First-principles data

a-Ga-Zn-O (cation ratio Ga:Zn = 1:5), Zn atom (bonded to 4 O; 2.42 Å from the defect) at interstitial H (charge -1; as a hydroxyl; nearest metals Zn at 2.4 Å, Zn at 2.4 Å, Zn at 2.4 Å, Ga at 2.9 Å and Zn at 2.9 Å) | HSE06 on r²SCAN geometries (remark: such values missed their lab check; a learned potential made the glass; metals trap two of the electrons, and in HSE06 such forms are almost never as stable as charge +1; the sign means little, as η is near 1) | QCC C_Q for Zn-67: -17.6 MHz
α-cristobalite SiO2(101) with 4.9 single silanols per nm², C atom (in C10H24MoN3; bonded to 3 H and C; one of 6 alike) of the adsorbed product of the step O-H* + Mo(NtBu)2(NMe2)2 → O-Mo(NtBu)2(NMe2)* + HNMe2, coverage 0.61 per nm² | PBEsol ΔSCF on r²SCAN+rVV10 geometries (remark: not checked against measurements; the product may have lower forms) | core-level C 1s binding-energy shift (relative to C bonded to 3 H and C in gaseous Mo(NtBu)2(NMe2)2): 0.03 eV
gas-phase electron–WS2 collision process yielding the WS⁺ fragment ion, a neutral S atom and 2 free electrons | CCSD(T)//ωB97X-D3(BJ) (remark: not checked against measurements; a ground state's spin is unsure) | thermodynamic energy threshold E_thr at 0 K: 12.60 eV
RuAl in No. 221, H bound to the Al vacancy, H coordinated by 1 Ru and 1 Al, one Ru displaced from its own site onto the Al sublattice, vacancy formation energy included, H referenced to H2 gas and removed Al to elemental Al | r²SCAN+rVV10 on rescaled r²SCAN geometries (remark: not checked against measurements) | heat of solution without zero-point correction: 3.70 eV | impurity solution energy after r2SCAN zero-point correction: 3.76 eV
Si-terminated fluorite NiSi2(111) with a flat, clean surface, cleaved so that the top layer lies 0.78 Å above the next layer, (Ni), surface cell of 151 Å² | r²SCAN + Boltzmann transport (remark: this method missed its lab check on pure metals) | surface diffuseness 1 − p (0 = fully specular): 0.495 | thickness-normalised excess resistivity Δρ·d for one surface of a thick film: 15.02 μΩ cm nm | diffuse scattering fraction 1 - p before relaxation (0 for specular scattering): 0.498 | (ρ − ρ_bulk)·d per surface of a thick film in the fully diffuse limit: 30.32 μΩ cm nm
α-Ga2O3 in R-3c, Si on Ga's site, charge +1, no free-carrier scattering, 1e20 defects/cm³, averaged over directions | r²SCAN + T-matrix and Boltzmann transport (remark: this method missed its lab check on dopants that give free carriers; the defect's scattering is probably a little low) | lattice thermal conductivity (LTC) at T = 200 K: 25.5 W m-1 K-1 | lattice thermal conductivity (LTC) at T = 400 K: 11.2 W m-1 K-1 | lattice thermal conductivity (LTC) at T = 600 K: 7.33 W m-1 K-1
polar orthorhombic Hf0.5Zr0.5O2 (S.G. 29, Pca21), 1.56% O site vacancies, uncompensated, (111) thin film under +2% epitaxial strain, equal biaxial, one Hf16Zr16O63 SQS supercell, single-domain, Cartesian 1 along the longest lattice vector of the polar cell, 3 along +P with fluorite as the zero of polarization | DFT-LDA (remark: not checked against measurements) | elastic modulus C44: 85 GPa | elastic modulus C55: 81 GPa | elastic modulus C66: 122 GPa
an isolated pair of neutral Ti and W atoms, lowest electronic state found, classical scattering by the repulsive part of the potential, by centre-of-mass energy | scalar-relativistic PBE0 (remark: not checked against measurements) | elastic momentum-transfer cross section Qm at 100 eV: 3.90 Å² | elastic momentum-transfer cross section Qm at 300 eV: 2.57 Å² | elastic momentum-transfer cross section Qm at 1000 eV: 1.48 Å² | elastic momentum-transfer cross section Qm at 3000 eV: 0.795 Å²
one Ti atom on free-standing monolayer 1H-TaS2 with one S vacancy in the upper face, where it lands from below | rev-vdW-DF2 | atoms-in-molecules (AIM) charge on Ti: 1.33 e | atomic moment of titanium by Hirshfeld analysis: 0.00 Bohr magnetons | spin moment of the whole cell (N↑ − N↓): 0 Bohr magnetons | shortest Ti–S distance d_min: 2.25 Å | shortest Ti–Ta distance d_min: 2.94 Å
gas-phase dissociation Si(nBu)F3⁻ → SiF3⁻ + nBu | ωB97M-V//ωB97X-D3(BJ) (remark: not checked against measurements; the ion is at best metastable; a dipole-bound anion wouldn't show in this basis) | 0 K dissociation energy: 0.81 eV
(2×1) Si(001) with H termination everywhere else, gain peak (mostly the antisymmetric Ge-H stretch of GeH3 bonded to Ge) in the infrared difference spectrum (after less before, reacting groups only, field normal to the surface, 20 cm-1 line width) of the step GeH4(g) → GeH3* + H* (at the two atoms of one dimer (bare Ge and bare Ge)), 2.4 nm² per periodic cell | r²SCAN+rVV10 (remark: not checked against measurements; this method's intensities are noisy on Si and Ge, and weak ones by twofold or more; the product may have lower forms) | increase in infrared intensity per cell (equivalent single line of the same height): 27 km/mol
polar orthorhombic (Pca21) HfO2 with Ce on 6.25% of the cation sites, stress-free, one quasi-random Hf30Ce2O64 cell, uniform polarization reversal through the tetragonal structure | r²SCAN+rVV10 (remark: this method missed its lab check; real films switch at far lower fields) | intrinsic coercive field for forward switching, from the steepest slope of the energy path: 17.1 MV/cm | backward-switching intrinsic Ec, from the steepest gradient of the energy–polarization path: 16.7 MV/cm
individual W ad-atom on W(110) whose topmost layer has one in four atoms replaced by Pt | r²SCAN+rVV10 (remark: the added element's arrangement is assumed) | energy change on exchange with a surface atom: -1.710 eV
CuAl in C2/m, (111) surface, outer planes as cut: Al2/Cu/AlCu/Cu at depths of 0.0/0.8/1.1/1.4 Å, axes: 12.1 × 4.1 × 6.9 Å | rev-vdW-DF2 (remark: not checked against measurements) | surface energy σ (at mid-range chemical potentials): 1.71 J/m2 | surface energy σ (Al-poor limit): 1.74 J/m2 | surface energy σ (Al-rich limit): 1.67 J/m2
a-InGaZnO4 (cooling rate 3 K/ps), O atom (bonded to 1 Ga and 2 Zn; to 1 Ga and 3 Zn without the defect; 1.70 Å from the defect) at interstitial H (charge +1; as a hydroxyl; nearest metals Zn at 2.5 Å, In at 2.6 Å, Ga at 2.9 Å, Zn at 2.9 Å and Zn at 3.1 Å) | r²SCAN (remark: such values missed their lab check; a learned potential made the glass; includes a lasting rearrangement of the glass) | ¹⁷O quadrupole coupling C_Q (eQV_zz/h): 3.18 MHz | EFG tensor asymmetry: 0.49
reaction Cu(acac)* + H* → Cu* + Hacac* on Al-terminated θ-CuAl2(001), Hacac: acetylacetone (enol), acac: acetylacetonate | harmonic transition-state theory on optB88-vdW//rev-vdW-DF2 (remark: the same calculation in rev-vdW-DF2 missed its lab check on barriers; the surface itself rearranges) | lg(kf/s⁻¹) at 200 °C, site-normalised, unit coverages: -2.6 | lg(kf/s⁻¹) at 300 °C, site-normalised, unit coverages: 0.2 | lg(kf/s⁻¹) at 400 °C, site-normalised, unit coverages: 2.1 | log10 of the site-normalized backward rate constant in s⁻¹ at unit coverages, 300 °C: 8.5
aqueous conversion of [CoF4(H2O)2]⁻ (octahedral, singlet) to [CoF4(H2O)2]⁻ (octahedral, quintet) | r²SCAN-D4/SMD//B3LYP-D4 with no outer waters (remark: not checked against measurements) | ΔG°(25 °C): -20.7 kJ mol⁻¹
the gas-phase dissociative electron attachment e⁻ + VO(OMe)2 → VO(OMe)⁻ + OCH3 | PBE0-D3(BJ)//ωB97X-D3(BJ) (remark: not checked against measurements) | thermodynamic energy threshold E_thr at 0 K: 2.75 eV
isolated Ru adatom on strained Ti(0001) (in-plane εxx = εyy = −1.5%) | r²SCAN+rVV10 (remark: not checked against measurements) | ΔE_hop, easy direction: 0.223 eV
near-interfacial V_O defect with one H atom added, a-HfO2 on a-InGa3Zn2O8, 0.1 angstroms inside the HfO2 (amorphous) from interface 2 | r²SCAN (remark: one site in one model; the defect moves or rebonds away from this site; a lower structure may be missing; the passivant doesn't stay bonded at the defect; a nearby site is lower; a lower state of another sort isn't counted; not checked against measurements) | binding energy versus interstitial H 3.8 Å into amorphous HfO2, positive if bound, p-type limit with EF at the a-InGa3Zn2O8 VBM: -1.11 eV | EB, positive when bound, relative to interstitial H 3.8 Å deep in amorphous HfO2, EF at the centre of the amorphous InGa3Zn2O8 gap: -1.11 eV | E_bind (> 0 if bound) relative to interstitial H 3.8 Å into amorphous HfO2, EF at CBM (a-InGa3Zn2O8): -1.11 eV
clean Ru(0001) surface, N atom (in C4H12N2Si; bonded to 2 C and Si) of reacted SiH2(NMe2)2 (split into C4H13N2Si (on Ru) and H (on Ru)), θ = 0.99 nm⁻² | PBEsol ΔSCF on r²SCAN+rVV10 geometries (remark: not checked against measurements; other products may be lower) | core-level N 1s binding-energy shift (relative to N bonded to 2 C and Si in gaseous SiH2(NMe2)2, after adding the adsorbate-free surface's work function): -0.70 eV
Al3Sc in No. 221, shear displacement of 1/2[1-10] across the (111) slip plane, slip between atomic layers 2.43 Å apart, 3% tension along the plane normal, energies as enthalpies at fixed normal stress | r²SCAN (remark: not checked against measurements) | unstable stacking fault energy γ_usf with relaxation only normal to the slip plane: 840 mJ/m² | position of the unstable stacking fault as a fraction of the slip vector (normal relaxation only): 0.6 | peak restoring shear stress from the GSFE curve, normal-only relaxation: 8.24 GPa | γ-surface energy at the full slip vector, atoms relaxed only perpendicular to the slip plane: 480 mJ/m²
initially bare wurtzite ZnO(10-10) with 4.5 O per 100 Å² each replaced by 2 Br, reaction O(surface) + 2 HBr(g) → 2 Br(surface) + H2O(g), 1.34 nm² slab cell | RPBE//r²SCAN+rVV10 (remark: not checked against measurements; a rebuilt layer, which a real surface needn't reach) | average reaction energy from zero to this coverage: -1.79 eV | coverage-averaged reaction energy, 3.0 nm⁻² → this coverage: -1.37 eV
otherwise clean 2×1 surface of fully strained Si0.5Ge0.5(001) on Si, in-plane strain −2.0%, reaction SiH2Cl* → SiHCl* + H* (decomposition of an adsorbed fragment; the group's H moves to a surface Si atom that is two bonds from its site, and its Si atom bonds to a surface Ge atom that is two bonds from its site) at the two atoms of one dimer (Si-SiH2Cl and Si-Cl), in-plane supercell area 2.36 nm² | transition-state theory on rev-vdW-DF2//r²SCAN+rVV10 (remark: r2SCAN+rVV10 missed its lab check on barriers; a state with two lone dangling bonds may have a lower, spin-polarized form; one random arrangement of the alloy; the saddle may be that of another motion) | decadic logarithm of the kinetic constant for passing over the barrier, k in s⁻¹, at 400 °C: 8.0 | decadic logarithm of the kinetic constant for passing over the barrier, k in s⁻¹, at 600 °C: 9.0 | decadic logarithm of the kinetic constant for passing over the barrier, k in s⁻¹, at 800 °C: 9.6 | decadic logarithm of the kinetic constant for passing over the barrier, k in s⁻¹, at 1000 °C: 10.1